Calculated properties

Crystal & Space group & Case & Theory & Remark & Result \\
\hline
the reaction Co(acac)3* → Co(CH3C(O)CHC(CH2)O)(acac)2* + H* on Co/Si-terminated CoSi(100) precovered with 1.9 N(CH3)2 per nm² & - & 1.56 nm² cell, acac: acetylacetonate & harmonic transition-state theory on rev-vdW-DF2 & this method missed its lab check on clean surfaces' barriers; may be too fast, as any rise to the separated fragments isn't counted & log₁₀ of the forward rate constant k$_{f}$ (s⁻¹) at 200 °C 8.9; log₁₀ of the forward rate constant k$_{f}$ (s⁻¹) at 300 °C 9.7; log₁₀ of the forward rate constant k$_{f}$ (s⁻¹) at 400 °C 10.2 \\
o-HfO$_{2}$ & Pca2$_{1}$, No. 29 & defect pair of a Si-on-Hf substitution and an O-site vacancy (SiHf–VO), charge +1, spin 1/2, on the O site with 4 Hf at a mean 2.18 Å, about C1 symmetry, nucleus: Hf with 6 O at 2.05 to 2.24 Å, 3.37 Å from the atom with the most spin & DD-PBE0 on HSE06 geometries & hardly checked against measurements for such a metal; the electron may be partly the host's own; the orbital term is left out, and may be large; the isotropic part lacks core polarization & A$_{iso}$(¹⁷⁷Hf) 22.2 MHz; ¹⁷⁷Hf dipolar HFC A$_{dip}$ (A∥ = A$_{iso}$ + 2A_dip) 7.41 MHz \\
vacancy on the Ga site near the interface of HfO$_{2}$ and GaAs (110) & - & 5.0 Å into the GaAs from interface 2, the lower (110) face of GaAs against HfO2, at a site bonded to 4 As & r2SCAN & one site in one model; shallow levels aren't counted; the defect moves or rebonds away from this site & preferred charge state in the p-type limit (Fermi level at the GaAs VBM) 1 e; favored charge state under n-type-limit conditions, E$_{F}$ = E$_{C}$ of GaAs -3 e \\
substitutional S–V_Rh pair diffusion along the Σ3 (112)[1$\bar{1}$0] symmetric tilt grain boundary in CsCl-type RhAl & - & - & r2SCAN & not checked against measurements & ΔE$_{seg}$ (reference: same defect in bulk RhAl, negative = segregation favored) -1.89 eV \\
aluminum nitride AlN & - & defect pair of a Si-on-Al substitution and a N-site vacancy (SiAl–VN), net spin 1 μB at charge +1 and 0 μB at charge 0 & HISS & such values missed their lab check & ΔE$_{rel}$ at q = +1, initial geometry q = 0 0.85 eV; HR factor, q = +1, starting at the q = 0 geometry 14; effective vibrational energy ħΩ of the charge +1 state along the +1/0 configuration coordinate 52 meV; ΔE$_{rel}$ at q = 0, initial geometry q = +1 0.82 eV; HR factor, q = 0, starting at the q = +1 geometry 13; effective vibrational energy ħΩ of the charge 0 state along the +1/0 configuration coordinate 53 meV \\
Ge–Si bond cleavage in GeH$_{2}$F-SiH$_{3}$ (a cluster model of SiGe) by F⁻ in aqueous solution & - & 3 further explicit waters, etchant at 1 mol/L, an alternative to the lowest path found, associative path & LC-ωPBE-D3(BJ)/SMD//B3LYP-D4 & this method missed its lab check; rough, as a constrained structure stands in for a saddle; ωB97M-V's barriers for Ge and SiGe are far above those from measured etch rates & largest free energy barrier at 25 °C measured from the reactants or any preceding minimum 164.4 kJ mol⁻¹ \\
amorphous In-Ga oxide (In:Ga = 1:5) & - & O atom (bonded to 3 Ga; 2.66 Å from the defect) at interstitial H (charge -1; as H on metal; nearest metals Ga at 1.5 Å, Ga at 3.0 Å, Ga at 3.0 Å, Ga at 3.2 Å and Ga at 3.3 Å) & LAK on r2SCAN geometries & such values missed their lab check; a learned potential made the glass; usually not the lowest form at this charge & oxygen-17 quadrupolar coupling C_Q 6.87 MHz \\
initially bare Ir(111), after adsorbing 5.2 O per nm² & - & 0.76 nm² cell & RPBE//r2SCAN+rVV10 & r2SCAN+rVV10 missed its lab check on level shifts & electronic work function 5.67 eV; change in work function from the unmodified surface 0.31 eV \\
titanium aluminum carbide Ti$_{2}$AlC & P6$_{3}$/mmc, No. 194 & cleavage along the (10$\bar{1}$0) plane, MAX-phase structure, a corrugated cut whose sides interlock by 0.88 Å, with Al outermost on both sides & r2SCAN & r2SCAN probably overstates the clean faces' magnetism; this cut was chosen for its relaxed work, and a flat one may break fewer bonds & cohesive stress at a rigid separation of 0.15 Å 16.8 GPa; cohesive stress at a rigid separation of 0.3 Å 26.2 GPa; cohesive stress at a rigid separation of 0.45 Å 30.3 GPa; cohesive stress at a rigid separation of 0.56 Å 31.1 GPa; cohesive stress at a rigid separation of 0.6 Å 30.9 GPa; cohesive stress at a rigid separation of 0.8 Å 28.6 GPa \\
W(110) surface with a 1/2 ML (2×1) oxygen overlayer in threefold sites & - & surface W atom (bonded to O and 10 W, and to Si of the adsorbate; 1.1 Å below the adsorbate-free surface's top heavy atom) beside the adsorbed product of the step SiH3(NiPr2) → SiH3* + NiPr2*, coverage 0.88 per nm² & PBEsol ΔSCF on r2SCAN+rVV10 geometries & its lab check passed, but had no case like this; the product may have lower forms & W 4f7/2 BE (vs. E$_{F}$, one-point calibration to experiment) 31.31 eV; binding energy offset of the tungsten 4f7/2 photoemission peak from the substrate's own peak -0.08 eV \\
Pca2₁ ZrO$_{2}$ with Ca on 3.12% and W on 3.12% of the cation sites & - & stress-free, one quasi-random Zr30CaWO64 cell & PBEsol & not checked against measurements & isotropic aggregate bulk modulus, (K$_{V}$ + K$_{R}$)/2 196 GPa; polycrystalline shear modulus in the Hill approximation 99 GPa \\
GaF$_{3}$(01$\bar{1}$2) plus one GaF$_{3}$ unit & - & reaction Ga* + 3 F* + PMe3(g) → GaF3(PMe3)(g) at the added Ga atom (originally bonded to 6 F), 2.01 nm² cell & rev-vdW-DF2//r2SCAN+rVV10 & not checked against measurements & overall reaction energy, normalised to the number of atoms removed 0.51 eV \\